MoInO4 (space group Cmmm) | RPA@r2SCAN | enthalpy of formation -1.85 eV per atom
GaAl3N3As (space group P3m1) | r²SCAN | enthalpy of formation -0.84 eV per atom
Sr3Ta2O3S4 (space group P63) | BEEF-vdW | enthalpy of formation -2.24 eV per atom
cubic PbZrO3 (space group Pm-3m) | HSE06 | enthalpy of formation -2.54 eV per atom
Mg3La3Pt2Li (space group P-62m) | PBEsol | enthalpy of formation -0.58 eV per atom
HfTiZr4Sn4 (space group P4/m) | PET-OMat-S (machine-learned potential) | enthalpy of formation -0.45 eV per atom
Sb3Al5PAs7 (space group Pm) | MACE-MPA-0 (machine-learned potential) | enthalpy of formation -0.15 eV per atom
TaW2Pb (space group Ama2) | N12 | enthalpy of formation 0.54 eV per atom
CdAuSn (space group F-43m) | PBEsol | enthalpy of formation -0.22 eV per atom
K2HfTaO6 (space group P4/mmm) | r²SCAN | enthalpy of formation -2.88 eV per atom
Ir5Ni2Si2Ge2 (space group P3m1) | PBEsol | enthalpy of formation -0.27 eV per atom
ZrMo3S6Te2 (space group P3m1) | HSE06+D3(BJ) (remark: doubtful: it includes the strain energy of another functional's geometry) | enthalpy of formation -0.92 eV per atom